With PET-MAD-S 1.6 (machine-learned potential), we obtain for In4TlCl2Br3 (C2/m) (remark: doubtful: the cell and its end members may not have kept one structure) an energy of mixing ΔE_mix (reference states: Tl5Cl2Br3 and In5Cl2Br3, both in space group C2/m) of -0.809 meV atom⁻¹.